{"formula": "amorphous InGaZnO4 of low density (5.24 g/cm³)", "case": "O atom (bonded to 2 In and 1 Ga; 2.80 Å from the defect) at interstitial H (charge +1; as a hydroxyl; nearest metals Zn at 2.4 Å, In at 2.6 Å, Zn at 2.6 Å, Zn at 2.8 Å and In at 2.9 Å)", "xc": "r²SCAN", "remark": "such values missed their lab check; a learned potential made the glass", "¹⁷O quadrupole coupling constant (C_Q) [MHz]": 5.54, "η_Q": 0.44}